Calculated properties

1. ScAg2BiS4 (P2/m): AK13 strong optical absorption onset E_onset at 10 μm⁻¹ 2.233 eV, 589 nm reflectivity 36.20 %, refractive index at 589 nm 4.005, imaginary refractive index (589 nm) 0.244, refractive index at 193 nm 1.312, imaginary refractive index (193 nm) 1.404
2. cubic inverse perovskite Ca3GeO, at 3 GPa: LAK strong optical absorption onset E_onset at 10 μm⁻¹ 1.157 eV, 589 nm reflectivity 32.97 %, refractive index at 589 nm 3.209, imaginary refractive index (589 nm) 1.197, refractive index at 193 nm 1.138, imaginary refractive index (193 nm) 1.535
3. TlTaF8 (Amm2): DSH strong optical absorption onset E_onset at 10 μm⁻¹ 7.659 eV, 589 nm reflectivity 4.378 %, refractive index at 589 nm 1.529, imaginary refractive index (589 nm) 0.000, refractive index at 193 nm 1.678, imaginary refractive index (193 nm) 0.000
4. 4H-SnS2 (P63mc), +2% uniaxial strain along [11-20]: DD-r2SCANH strong optical absorption onset E_onset at 10 μm⁻¹ 3.439 eV, 589 nm reflectivity 20.99 %, refractive index at 589 nm 2.691, imaginary refractive index (589 nm) 0.000, refractive index at 193 nm 3.243, imaginary refractive index (193 nm) 1.627; vs experimental value: unstrained SnS2 (P-3m1): refractive index 2.16 (along c)
5. Ac2HfN2Se2 (I4/mmm, no. 139): revPBE0 strong optical absorption onset E_onset at 10 μm⁻¹ 3.894 eV, 589 nm reflectivity 20.82 %, refractive index at 589 nm 2.679, imaginary refractive index (589 nm) 0.000, refractive index at 193 nm 2.996, imaginary refractive index (193 nm) 1.390
6. SnCd2HgS4 (I-42m, no. 121): MN15 strong optical absorption onset E_onset at 10 μm⁻¹ 3.622 eV, 589 nm reflectivity 17.47 %, refractive index at 589 nm 2.436, imaginary refractive index (589 nm) 0.000, refractive index at 193 nm 2.528, imaginary refractive index (193 nm) 0.978
7. PbHfS3 (R-3, no. 148): HSE12 strong optical absorption onset E_onset at 10 μm⁻¹ 2.977 eV, 589 nm reflectivity 26.22 %, refractive index at 589 nm 3.099, imaginary refractive index (589 nm) 0.000, refractive index at 193 nm 1.875, imaginary refractive index (193 nm) 1.691
8. BaCo2F6 (P-31m, no. 162): HSE12 (remark: doubtful: the run may have ended in a false, metastable or unconverged electronic or spin state) strong optical absorption onset E_onset at 10 μm⁻¹ 7.268 eV, 589 nm reflectivity 3.825 %, refractive index at 589 nm 1.486, imaginary refractive index (589 nm) 0.000, refractive index at 193 nm 1.613, imaginary refractive index (193 nm) 0.007
9. Na2LiAu3C6 (R32, no. 155): PBEsol strong optical absorption onset E_onset at 10 μm⁻¹ 2.416 eV, refractive index at 589 nm 2.722, refractive index at 193 nm 1.347, imaginary refractive index (193 nm) 0.617
10. SrGe3Te4 (Pm, no. 6), on the lattice of BaGe3Te4: SCAN0 strong optical absorption onset E_onset at 10 μm⁻¹ 2.090 eV, 589 nm reflectivity 38.41 %, refractive index at 589 nm 4.198, imaginary refractive index (589 nm) 0.495, refractive index at 193 nm 1.449, imaginary refractive index (193 nm) 2.333
11. Na4Y2ScInS8 (C2/m, no. 12): HSE06 strong optical absorption onset E_onset at 10 μm⁻¹ 3.519 eV, 589 nm reflectivity 17.64 %, refractive index at 589 nm 2.448, imaginary refractive index (589 nm) 0.001, refractive index at 193 nm 2.587, imaginary refractive index (193 nm) 1.198
12. LiSbS2 (Pnma, no. 62): evGW@r2SCAN strong optical absorption onset E_onset at 10 μm⁻¹ 3.254 eV, 589 nm reflectivity 23.34 %, refractive index at 589 nm 2.869, imaginary refractive index (589 nm) 0.000, refractive index at 193 nm 1.837, imaginary refractive index (193 nm) 2.268
13. Na2TeF6 (P-31c): HSE06 strong optical absorption onset E_onset at 10 μm⁻¹ 5.182 eV, 589 nm reflectivity 5.035 %, refractive index at 589 nm 1.579, imaginary refractive index (589 nm) 0.000, refractive index at 193 nm 2.037, imaginary refractive index (193 nm) 1.303
14. Cu3AgZn2Si2Te8 (C2, no. 5): HSE06 strong optical absorption onset E_onset at 10 μm⁻¹ 1.867 eV, 589 nm reflectivity 31.94 %, refractive index at 589 nm 3.429, imaginary refractive index (589 nm) 0.734, refractive index at 193 nm 2.002, imaginary refractive index (193 nm) 2.265
15. ZnGeP2 (ZGP) (Aem2, no. 39): sX-LDA strong optical absorption onset E_onset at 10 μm⁻¹ 2.265 eV, 589 nm reflectivity 35.08 %, refractive index at 589 nm 3.865, imaginary refractive index (589 nm) 0.383, refractive index at 193 nm 1.788, imaginary refractive index (193 nm) 2.638; vs experimental value: ZnGeP2 (I-42d): refractive index 3.14 (at 2300 nm)
16. HfGeO4 (hafnium germanate) (C2/m, no. 12), on the lattice of TiGeO4: GW (G₀W₀@HSE06) strong optical absorption onset E_onset at 10 μm⁻¹ 7.413 eV, 589 nm reflectivity 8.921 %, refractive index at 589 nm 1.852, imaginary refractive index (589 nm) 0.000, refractive index at 193 nm 2.104, imaginary refractive index (193 nm) 0.000